crystal	symmetry	functional	result
Ca3Ni2Si4O14	C2/c	HSE	sizes of the largest moments within atomic spheres (Ni) 0.94 μB
CsTi(C2O4)2·5H2O	P21/m	HSE	sizes of the largest moments within atomic spheres (Ti) 0.73 μB
barium gallium niobium oxide (Ba3Ga2NbO9)	P-3m1, No. 164	HSE	sizes of the largest moments within atomic spheres (O) 0.33 μB
Li4FeSiO6	C2	HSE	sizes of the largest moments within atomic spheres (Fe) 1.84 μB
intermetallic TiNiIrGa	F-43m, No. 216	HSE	sizes of the largest moments within atomic spheres (Ni) 1.06 μB; sizes of the largest moments within atomic spheres (Ti) 0.12 μB
Ce2OCl3	C2/m, No. 12	HSE	sizes of the largest moments within atomic spheres (Ce) 0.97 μB
magnesium nickel chromium oxide (Mg14NiCrO16)	P4/mmm, No. 123	HSE	sizes of the largest moments within atomic spheres (Cr) 3.00 μB; sizes of the largest moments within atomic spheres (Ni) 1.46 μB
KGe2VCl8	P-1, No. 2	HSE	sizes of the largest moments within atomic spheres (V) 1.73 μB